First-principles data

## a-In-Ga-O (cation ratio In:Ga = 2:1), O atom (bonded to 2 In and 1 Ga; to 3 In and 1 Ga without the defect; 2.61 Å from the defect) at interstitial H (charge -1; as a hydroxyl; nearest metals Ga at 2.4 Å, In at 2.5 Å, In at 2.7 Å, In at 2.7 Å and In at 2.8 Å)
LAK on r2SCAN geometries results
remark: such values missed their lab check; a learned potential made the glass; metals trap two of the electrons, and in HSE06 such forms are almost never as stable as charge +1
quadrupole coupling C_Q of ¹⁷O: -3.11 MHz

## amorphous In-Ga oxide (In:Ga = 1:2), O atom (bonded to 2 In and 2 Ga; 2.23 Å from the defect) at an O vacancy holding one H (charge -1; as H on metal; the missing O was bonded to 1 In and 3 Ga; nearest metals Ga at 1.4 Å, Ga at 2.0 Å, Ga at 2.3 Å, In at 3.1 Å and Ga at 3.3 Å)
LAK on r2SCAN geometries results
remark: such values missed their lab check; a learned potential made the glass; metals trap two of the electrons, and in HSE06 such forms are almost never as stable as charge +1
quadrupole coupling C_Q of ¹⁷O: 2.99 MHz

## a-In-Ga-O (cation ratio In:Ga = 1:5), O atom (bonded to 3 Ga; 3.76 Å from the defect) at interstitial H (charge +1; as a hydroxyl; nearest metals Ga at 2.5 Å, Ga at 2.6 Å, In at 2.7 Å, Ga at 3.2 Å and Ga at 3.4 Å)
HSE06 on r2SCAN geometries results
remark: such values missed their lab check; a learned potential made the glass; includes a lasting rearrangement of the glass
quadrupole coupling C_Q of ¹⁷O: 5.40 MHz

## a-Ga-Zn-O (cation ratio Ga:Zn = 5:1), O atom (bonded to 2 Ga and 1 Zn; 2.74 Å from the defect) at an O vacancy (charge +2; the missing O was bonded to 2 Ga and 1 Zn; nearest metals Ga at 1.6 Å, Ga at 2.4 Å, Zn at 2.8 Å, Ga at 3.4 Å and Ga at 3.6 Å)
r2SCAN meta-GGA results
remark: such values missed their lab check; a learned potential made the glass
quadrupole coupling C_Q of ¹⁷O: 5.69 MHz
field-gradient asymmetry η: 0.30